Simulation summary

When a Ga atom (neighbours O at 1.81, 1.84, 1.87 and 1.89 Å; nearest metal Ga at 3.09 Å) in a-GaZnO (Ga:Zn = 2:1) (no defects, quench #7) is calculated with HSE06 ΔSCF on r²SCAN geometries (remark: not checked against measurements; a learned potential made the glass), the Ga 2p core-level shift (CLS) from the mean Ga binding energy in the pristine film is 0.03 eV. We ran LAK ΔSCF on r²SCAN geometries on a Ga atom (with a share of the trapped electrons; neighbours O at 1.89, 1.91 and 1.93 Å; nearest metal Ga at 2.58 Å; 1.56 Å from the defect) at an O vacancy holding one H (charge -1; as H on metal; the missing O was bonded to 1 In and 2 Ga; nearest metals Ga at 1.6 Å, Ga at 1.6 Å, In at 2.3 Å, In at 3.4 Å and Ga at 3.6 Å) in a-InGaO (In:Ga = 1:1) (remark: not checked against measurements; a learned potential made the glass; metals trap two of the electrons, and in HSE06 such forms are almost never as stable as charge +1; without the cell's charged background, about 0.2 eV higher per unit of positive charge) and found that its Ga 2p core-level shift (CLS) from the mean Ga binding energy in the pristine film is -0.28 eV.